First-principles data

DFT-HSE06 predicts that C$_{7}$H$_{6}$ClN$_{3}$ (P2$_{1}$/c, no. 14) has a calculated E$_{gap}$ of 3.83 eV.